Simulation summary

PBEsol predicts that a neutral vacancy on the Al sublattice (site 2 of 6) in ordered AlP<sub>0.5</sub>As<sub>0.5</sub> (space group Pm) (24-atom cell, from the pure elements) (remark: doubtful: the cell, or its vacuum, may be too small for this result) has an energy of formation of 3.38 eV.
PBEsol gives a neutral vacancy on the O sublattice (next to 1 Hf and 2 Zr) in ordered Hf<sub>0.5</sub>Zr<sub>0.5</sub>O<sub>2</sub> (space group P2<sub>1</sub>/c) (36-atom cell, from the pure elements) an energy of formation of 6.97 eV.
PBE predicts that a neutral Si vacancy (site 2 of 4) in TaW3Si8 (space group C2/m) (36-atom cell, from the pure elements) has an energy of formation of 2.71 eV.
PW91 gives a neutral native N interstitial in Nb<sub>2</sub>TiCN<sub>2</sub> (space group I4mm) (30-atom cell, from the pure elements) (remark: doubtful: it includes the strain energy of another functional's geometry) an energy of formation of 3.47 eV.
PBE predicts that a neutral vacancy on the O sublattice (next to 1 Hf and 2 Si) in HfSiO<sub>4</sub> (space group Cmmm) (24-atom cell, from the pure elements) (remark: doubtful: it includes the strain energy of another functional's geometry) has an energy of formation of 5.43 eV.
PET-OMat-S (machine-learned potential) gives a neutral vacancy on the B sublattice in PbB<sub>2</sub>SnO<sub>6</sub> (space group R-3) (40-atom cell, from the pure elements) an energy of formation of 9.67 eV.
PBE gives a neutral S vacancy (next to 2 Hf and 1 Ti) in a sheet of Hf2ZrTiS8 (36-atom cell, from the pure elements) (remark: doubtful: it includes the strain energy of another functional's geometry) an energy of formation of 2.67 eV.
r²SCAN predicts that a neutral vacancy on the Ge sublattice (site 2 of 3) in ordered Ge<sub>0.25</sub>Si<sub>0.75</sub> (space group R3) (24-atom cell, Si-rich) (remark: doubtful: it includes the strain energy of another functional's geometry) has an energy of formation of 3.95 eV.
PBE+D3(BJ) gives a neutral Cd-on-Zn antisite in magnesium cadmium zinc oxide MgCdZnO<sub>3</sub> (space group P3m1) (24-atom cell, from the pure elements) (remark: doubtful: it includes the strain energy of another functional's geometry) an energy of formation of 1.24 eV.
r²SCAN predicts that a neutral Hf vacancy (5-fold site) in Hf4CN2 (space group I4/mmm) (35-atom cell, from the pure elements) has an energy of formation of 3.88 eV.
r²SCAN predicts that a neutral vacancy on the S sublattice (site 3 of 3) in ordered ZrSnS<sub>2.5</sub>Se<sub>1.5</sub> (space group Cm) (24-atom cell, from the pure elements) (remark: doubtful) has an energy of formation of 1.61 eV.
PBEsol gives a neutral native N interstitial in HfSi<sub>5</sub>N<sub>8</sub> (space group I-4) (28-atom cell, from the pure elements) an energy of formation of 2.45 eV.